α-quartz silica, nearest-neighbor C(Si)–Ga(Si) pair, charge -1, atom: O with 1 C at 1.33 Å and 1 Ga at 1.85 Å, 1.3 Å from the defect by HSE06 ΔSCF on r²SCAN geometries (remark: such values missed their lab check) → core-level O 1s binding-energy shift (relative to the perfect crystal) -1.54 eV
InGaZnO4 (IGZO) in P2/m, nearest-neighbor Sn(In)–V(Ga) pair, Ga and Zn ordered in rows, charge -2, on the In site with 6 O at 2.17 to 2.23 Å, atom: O with 1 Ga at 1.81 Å and 2 Zn at 1.89 to 2.00 Å, 2.2 Å from the defect by r²SCAN ΔSCF (remark: such values missed their lab check) → core-level O 1s binding-energy shift (relative to the same site in the perfect crystal) -1.82 eV, core-level O 1s binding-energy shift (relative to the mean over O's sites in the perfect crystal) -1.55 eV, initial-state part of the O 1s shift (relative to the same site in the perfect crystal) -1.84 eV, final-state (screening) part of the O 1s shift (relative to the same site in the perfect crystal) 0.02 eV
a-In–Ga–Zn–O with cation ratio In:Ga:Zn = 4:2:3, O atom (of a hydroxyl; neighbours In at 2.22 Å (which has 6 O), In at 2.29 Å (6 O), In at 2.36 Å (7 O); H at 0.971 Å; 0.97 Å from the defect) at interstitial H (charge +1; as a hydroxyl; nearest metals In at 2.7 Å, Ga at 2.7 Å, In at 2.8 Å, In at 2.8 Å and Ga at 3.2 Å) by HSE06 ΔSCF on r²SCAN geometries (remark: a learned potential made the glass; without the cell's charged background, about 0.2 eV higher per unit of positive charge) → core-level O 1s binding-energy shift (relative to its element's mean in the defect-free film) 1.98 eV
Si-terminated bare CoSi2(111) surface (outermost trilayer Si-Co-Si), O atom (in C4CoO4; bonded to C, and to Si of the surface) of reacted Co2(CO)8 (split into 2 × C4CoO4 (on Co and Si)), at a coverage of 0.91/nm² by r²SCAN ΔSCF on r²SCAN+rVV10 geometries (remark: not checked against measurements; other products may be lower) → core-level O 1s binding-energy shift (relative to O bonded to C in gaseous Co2(CO)8, the mean over its unlike such atoms, after adding the adsorbate-free surface's work function) -2.31 eV, initial-state part of the O 1s shift (relative to O bonded to C in gaseous Co2(CO)8, the mean over its unlike such atoms, after adding the adsorbate-free surface's work function) 0.17 eV, final-state (screening) part of the O 1s shift (relative to O bonded to C in gaseous Co2(CO)8, the mean over its unlike such atoms, after adding the adsorbate-free surface's work function) -2.48 eV
monoclinic zirconia, Pt(Zr), charge 0, atom: O with 1 Pt at 1.98 Å and 2 Zr at 2.08 to 2.12 Å, 2.0 Å from the defect by HSE06 ΔSCF on r²SCAN geometries (remark: such values missed their lab check) → core-level O 1s binding-energy shift (relative to the same site in the perfect crystal) 0.66 eV, core-level O 1s binding-energy shift (relative to the mean over O's sites in the perfect crystal) 0.41 eV
c-indium oxide, nearest-neighbor V(In)–V(O) pair, charge -1, on the In site with 6 O at 2.13 to 2.23 Å, atom: O with 3 In at 2.05 to 2.10 Å, 2.5 Å from the defect by PBEsol ΔSCF on r²SCAN geometries (remark: such values missed their lab check) → core-level O 1s binding-energy shift (relative to the perfect crystal) -1.18 eV
m-HfO2(001) on a-SiO2, O atom (bonded to 2 Hf at 2.03 to 2.07 Å and 1 La at 2.27 Å; bonded to the added La; 2.0 Å into the monoclinic HfO2 from the interface) at an O vacancy with 2 La in place of 2 Hf beside it (charge -2; 1.0 Å into the monoclinic HfO2 from the interface) in a stack by r²SCAN ΔSCF on HSE06 geometries (remark: atoms' shifts narrowly missed their lab check; one small model of the interface; includes a wider rearrangement of the stack) → core-level O 1s binding-energy shift (relative to the mean line inside the monoclinic HfO2 without the defect) -1.03 eV
clean Si(100)-p(2×2) with buckled dimers, O atom (in C5H7O; bonded to C, and to Si of the surface) of reacted acetylacetone (enol) (split into C5H7O (on Si) and OH (on Si)), at a coverage of 0.85/nm² by r²SCAN ΔSCF on r²SCAN+rVV10 geometries (remark: not checked against measurements; other products may be lower; less sure, as electrons probably drifted into a level that the hole pulls down) → core-level O 1s binding-energy shift (relative to O bonded to C in gaseous Hacac) 0.56 eV, final-state (screening) part of the O 1s shift (relative to O bonded to C in gaseous Hacac) -2.40 eV
a-Al2O3/a-InGaZn4O7 stack, O atom (bonded to 2 Zn at 1.92 to 2.04 Å and 1 In at 2.04 Å; 6.6 Å into the amorphous InGaZn4O7 from the interface) in a stack by HSE06 ΔSCF (remark: atoms' shifts narrowly missed their lab check; one small model of the interface) → core-level O 1s binding-energy shift (relative to the mean line inside the amorphous InGaZn4O7) -0.36 eV
amorphous HfO2 on amorphous InGaZnO4, O atom (bonded to 1 Zn at 1.93 Å, 1 In at 2.08 Å and 1 Hf at 2.13 Å; 1.5 Å into the amorphous InGaZnO4 from the interface) in a stack by r²SCAN ΔSCF on HSE06 geometries (remark: atoms' shifts narrowly missed their lab check; one small model of the interface) → core-level O 1s binding-energy shift (relative to the mean line inside the amorphous InGaZnO4) -0.93 eV
SiO2 film on the Si(001) substrate in model 2, O atom (bonded to 2 Si at 1.61 to 1.65 Å with an angle of 138°; 2.4 Å from the defect's centre; 0.3 Å into the amorphous SiO2 from the interface) at an O vacancy with added H (charge 0; spin moment 1 μB; 1.1 Å into the Si from the interface) in a stack by PBEsol ΔSCF on HSE06 geometries (remark: atoms' shifts narrowly missed their lab check; one small model of the interface; the mean of any spin-split line; the passivant doesn't stay bonded at the defect) → core-level O 1s binding-energy shift (relative to the mean line inside the amorphous SiO2 without the defect) -0.93 eV
a-In–Ga–Zn–O with cation ratio In:Ga:Zn = 1:3:6, O atom (neighbours Zn at 1.88 Å (which has 4 O), Zn at 1.94 Å (3 O), In at 2.11 Å (5 O), Zn at 2.41 Å (5 O); 3.21 Å from the defect) at an O vacancy (charge 0; the missing O was bonded to 1 Ga and 3 Zn; nearest metals Zn at 1.5 Å, Zn at 1.6 Å, Zn at 1.9 Å, Ga at 2.6 Å and Zn at 3.1 Å) by HSE06 ΔSCF on r²SCAN geometries (remark: not checked against measurements; a learned potential made the glass; includes a lasting rearrangement of the glass) → core-level O 1s binding-energy shift (relative to its element's mean in the defect-free film) -0.60 eV
amorphous form of Ga2O3, O atom (of a hydroxyl; neighbours Ga at 1.85 Å (which has 4 O), Ga at 2.10 Å (5 O); H at 0.978 Å; 0.98 Å from the defect) at interstitial H (charge -1; as a hydroxyl; nearest metals Ga at 2.4 Å, Ga at 2.6 Å, Ga at 2.7 Å, Ga at 2.8 Å and Ga at 2.9 Å) by HSE06 ΔSCF on r²SCAN geometries (remark: a learned potential made the glass; metals trap two of the electrons, and in HSE06 such forms are almost never as stable as charge +1; includes a lasting rearrangement of the glass; without the cell's charged background, about 0.2 eV higher per unit of positive charge) → core-level O 1s binding-energy shift (relative to its element's mean in the defect-free film) 0.57 eV
a-ZrO2/a-SiO2 stack, O atom (bonded to 2 Si at 1.63 Å with an angle of 130°; 0.1 Å into the amorphous ZrO2 from the interface) in a stack by r²SCAN ΔSCF on HSE06 geometries (remark: atoms' shifts narrowly missed their lab check; one small model of the interface) → core-level O 1s binding-energy shift (relative to the mean line inside the amorphous ZrO2) 1.67 eV
bare Mo(110), O atom (in CO; bonded to C, and to 2 Mo of the surface; one of 2 alike) of the adsorbed product of the step Co(C5H5)(CO)* → Co(C5H5)* + CO* (earlier: CoCp(CO)2 dissociates at its bond to CO), coverage 0.89 per nm² by r²SCAN ΔSCF on r²SCAN+rVV10 geometries (remark: not checked against measurements; the product may have lower forms) → core-level O 1s binding-energy shift (relative to O bonded to C in gaseous CoCp(CO)2, after adding the adsorbate-free surface's work function) -2.79 eV, initial-state part of the O 1s shift (relative to O bonded to C in gaseous CoCp(CO)2, after adding the adsorbate-free surface's work function) 0.51 eV, final-state (screening) part of the O 1s shift (relative to O bonded to C in gaseous CoCp(CO)2, after adding the adsorbate-free surface's work function) -3.30 eV
(111) face of TiN with a full O adlayer, one-third H-capped, occupying the positions of the missing next N layer, O atom (bonded to O, and to Ti of the surface; accepting an H bond from O; one of 2 alike) of intact adsorbed O3, at a coverage of 1.08/nm² by PBEsol ΔSCF on r²SCAN+rVV10 geometries (remark: not checked against measurements; an idealized termination; at best metastable, as a reacted form is lower; a bond of the surface opens) → core-level O 1s binding-energy shift (relative to O bonded to O in gaseous O3, after adding the adsorbate-free surface's work function) -6.85 eV